Calculated properties

Si dangling bond (backed by three O) near the interface of nitrided SiO2 on Si0.75Ge0.25(110) strained to Si, at a depth of 6.1 Å in amorphous SiO2 from interface 1; HISS (remark: one site in one model; shallow levels aren't counted); most stable defect charge state with the Fermi energy at the valence-band maximum of Si0.75Ge0.25: 1 e; q(E_F = E_CBM), Si0.75Ge0.25: 0.00 e